Simulation summary

| formula | space group | system | theory | remark | isotropic ²⁹Si hyperfine coupling a [MHz] | axial ²⁹Si hyperfine coupling b (A∥ = a + 2b) [MHz] |
|---|---|---|---|---|---|---|
| silicon-I | - | technetium interstitial (Tc(i)), charge 0, spin 1/2, about D2d symmetry, nucleus: Si with 4 Si at 2.33 to 2.36 Å, 4.78 Å from the atom with the most spin, mean of 4 alike | DD-PBE0 on HSE06 geometries | sensitive to the k-mesh; the isotropic part lacks core polarization | 5.34 | 0.17 |
| beta-silicon nitride | - | zirconium atom occupying a silicon lattice site (Zr(Si)), charge -1, spin 1/2, about Cs symmetry, nucleus: Si with 4 N at 1.67 to 1.76 Å, 2.93 Å from the atom with the most spin, mean of 2 alike | PBEsol on HSE06 geometries | the isotropic part lacks core polarization | -6.08 | -4.69 |
| 4H-silicon carbide | P6_3mc | complex of a phosphorus atom occupying a silicon lattice site and a fluorine atom occupying a carbon lattice site (P(Si)–F(C)), 4H polytype, charge +1, spin 1/2, on the hexagonal site of Si and the quasi-cubic site of C, about C1 symmetry, nucleus: Si with 4 C at 1.88 to 1.90 Å, 2.96 Å from the atom with the most spin | r2SCAN on HSE06 geometries | the isotropic part lacks core polarization | -25.4 | -2.13 |
| zinc-blende SiGe | - | complex of a silicon vacancy and a boron atom occupying a silicon lattice site (V(Si)–B(Si)), an ordered alloy, charge 0, spin 1/2, about Cs symmetry, nucleus: Si with 4 Ge at 2.40 to 2.41 Å, 2.41 Å from the atom with the most spin, mean of 2 alike | DD-PBE0 on HSE06 geometries | the isotropic part lacks core polarization | -10.8 | -4.34 |
| quartz (silica) | P3_221 | complex of an oxygen vacancy and a tin atom occupying a silicon lattice site (V(O)–Sn(Si)), charge +1, spin 1/2, about C1 symmetry, nucleus: Si with 4 O at 1.60 to 1.62 Å, 3.29 Å from the atom with the most spin | r2SCAN on HSE06 geometries | this charge is never the stable one; the isotropic part lacks core polarization | -16.9 | -1.84 |
| sinoite (disilicon dinitride oxide) | - | phosphorus atom occupying a silicon lattice site (P(Si)), charge -2, spin 1/2, about C1 symmetry, nucleus: Si with 1 O at 1.62 Å and 3 N at 1.72 to 1.74 Å, 2.74 Å from the atom with the most spin | DD-PBE0 on HSE06 geometries | this charge is never the stable one; the isotropic part lacks core polarization | -9.85 | -0.82 |